Simulation summary

| Crystal | Symmetry | Case | Theory | Remark | Surface formation energy [J m⁻²] |
|---|---|---|---|---|---|
| CdMg$_3$Se$_4$ (1 1 0) surface | Pmn2$_1$ | - | DFT-r2SCAN | - | 0.5 |
| NdMg5Ni | Cmcm | (131) surface, no spin | DFT-PBEsol | - | 0.9 |
| N$_5$Sc$_6$ (1 3 1) surface | C2/m | - | r²SCAN+rVV10 | - | 1.6 |
| chalcopyrite cadmium tin phosphide (0 0 1) surface | I$\bar{4}$2d | - | r²SCAN+rVV10 | may be polar | 1.0 |
| CdHg$_2$Se$_3$ (1 3 $\bar{3}$) surface | Cc | - | r²SCAN+rVV10 | - | 0.4 |
| Ge$_2$O$_7$Sr$_2$Zn melilite (2 2 1) surface | - | - | DFT-r2SCAN | - | 1.1 |
| Pd$_5$Te$_6$ (1 0 $\bar{1}$) surface | C2/m | - | DFT-r2SCAN | - | 0.4 |
| MnZrO3 | R3c | (0001) surface | r²SCAN+U | - | 1.5 |
| BaO$_2$Y$_2$ (1 0 7) surface | I4/mmm | - | r²SCAN+rVV10 | - | 0.8 |
| Bi$_5$PS$_6$ (0 0 1) surface | C2/m | - | DFT-r2SCAN | - | 0.1 |
| W15MoB16 | C2 | (010) surface | DFT-r2SCAN | - | 2.6 |
| Cd$_2$MgTe$_3$ (1 3 $\bar{3}$) surface | Cc | - | r²SCAN+rVV10 | - | 0.4 |